## cubic BN
r²SCANh results
theoretical bandgap energy: 5.76 eV
measured: band gap 6.4 eV (zincblende, 300 K)

## ordered HfBr$_{0.5}$Cl$_{2.5}$ in Amm2
HSE06 hybrid DFT results
theoretical bandgap energy: 0.76 eV

## Cs2TlScF6 in I4/m
r2SCAN meta-GGA results
theoretical bandgap energy: 5.63 eV

## MgBe$_2$F$_6$ in I$\bar{4}$2m
DFT (PBE) results
theoretical bandgap energy: 7.22 eV

## Ca$_6$Y$_7$Sb$_3$O$_{24}$ in P$\bar{1}$
HSE06 hybrid DFT results
theoretical bandgap energy: 5.17 eV

## BaPbF$_4$ in P4/nmm
HSE06+D3 results
theoretical bandgap energy: 5.30 eV

## Mn$_2$CrBrCl$_5$ in Pmn2$_1$
r²SCAN+U+rVV10 results
theoretical bandgap energy: 1.20 eV

## Cs2BaCaCl6 in Fm-3m
r²SCAN+rVV10 results
theoretical bandgap energy: 5.66 eV